Simulation summary

When Ti2Fe3Al [P4/mmm] (+3% uniaxial strain along [001]) is calculated with HSE06, the density of states within about 0.2 eV of the Fermi level is 0.338 states/eV per atom. When HfNbSe4 [P-3m1] is calculated with rVV10, the bulk modulus is 39 GPa. When B6NP5 [Pmm2, orthorhombic] (biaxially strained by +3% in the (001) plane, cell otherwise fixed) is calculated with HSE06, the computed band gap is 1.67 eV. When SmNi3B2 [P6/mmm, hexagonal] is calculated with PBEsol, the computed band gap is 0.00 eV. We ran PBEsol on Cu2HgAl2S5 [Cm, monoclinic] (Cm configuration, 53% heteroatomic pairs) and found that its density is 4.617 g/cm³, its mean distance to the nearest neighbour is 2.265 Å, its lattice constant a is 6.624 Å, its lattice constant b is 19.14 Å, its lattice constant c is 6.561 Å and its β of the conventional cell is 110.4 °. We ran HSE06 on LuVPO [Pmma] (-1% biaxial strain in the (100) plane) and found that its volume is 16.9 Å³/atom. When TiMn4Mo5 [P4/mmm] is calculated with PBEsol (remark: without LO-TO splitting), the highest zone-center phonon frequency is 293 cm-1. We ran TM on RuSi [Fm-3m, cubic] and found that its density of states within about 0.2 eV of the Fermi level is 0.363 states/eV per atom and its energy relative to the P4/nmm structure is 586.0 meV/atom.